Computed values

Task: estimate the HSE12 result for tetragonal Ir₅Ni (P4/mmm, #123) (ε_biax = +2% in the (110) plane).
Answer: cell volume per atom 14 A^3/atom

Task: estimate the WC result for cubic TaPt₃ (Pm-3m, #221).
Answer: density of states within about 0.2 eV of the Fermi energy 1.285 states/eV per atom and mean magnitude of the group velocity on the Fermi surface 2.523 10⁵ m/s

Q: What does LDA give for CuPbSeTe (Pmn21)?
A: The density of states within about 0.2 eV of the Fermi energy is 0.492 states/eV per atom.

Task: estimate the r2SCAN+SOC result for Cd2Si2PSb2As (C2).
Answer: cell volume per atom 26 A^3/atom